Simulation summary

A silicon atom occupying an arsenic lattice site (Si_{As}) in ordered In0.75Al0.25As (P-43m, cubic) (chemically ordered alloy) was studied in HSE06 hybrid DFT, where its nearest-neighbour Si–Al distance, charge state 0 equals 2.45 Å and its Si off-site displacement, q = 0 equals 0.08 Å.